[DFT-LDA] B19 TiPt (Pmma): calculated band-gap energy = 0.00 eV
[GGA-PBE] LiCuIn4 (1 0 0) (I422), 10.1 Å thick: mean NN distance = 2.741 Å, vertical distance between the film's topmost and bottommost nuclei = 8.522 Å, shortest interatomic distance d_min = 2.663 Å